Simulation summary

LaCrCoSi2 in P4/nmm, (103) surface; r²SCAN; surface energy 1.36 J/m2
Sr3Sc2O6 in R-3c, (10-11) surface; r²SCAN (remark: may be polar); surface energy 1.32 J/m2